- monoclinic HfO2(-111) hydroxylated to 2.3 bridged and 2.3 terminal OH groups/nm², surface Hf atom (bonded to 6 O, and to O of the adsorbate; 1.6 Å below the adsorbate-free surface's top heavy atom; one of 2 alike) beside the adsorbed product of the step O-MoO2Cl* + H2O → O-MoO2(OH)* + HCl (earlier: MoO2Cl2 binds at O-H and loses Cl as HCl), coverage 0.76 per nm²: PBEsol ΔSCF on r2SCAN+rVV10 geometries (remark: its lab check passed, but had no case like this; its calibration, in a metal, may not carry over; the product may have lower forms; less sure for a transition metal in a compound) Hf 4f7/2 binding energy (referenced to the vacuum level of the adsorbate-free surface, calibrated to one measured line) 21.12 eV